Calculated properties

Compound	Space group	Functional	V/N [Å³/atom]
rhombohedral Ba2LaBiO6	R-3	r2SCAN+rVV10	16.9
monoclinic LaBO2F2	C2	r2SCAN+rVV10	12.3